Simulation summary

cubic elemental rhodium (Rh) (space group Fm-3m), ruthenium as a solute on the (111) face, (332) vicinal, no reconstruction, step B (close-packed, triangular microfacet), 12.3 Å terraces, Ru_ad on the terrace (fcc hollow), 1 Ru/8.0 Å of step
functional: DFT-PBEsol
z − z(unrelaxed terrace): 1.63 Å
shortest Ru-Rh interatomic distance: 2.32 Å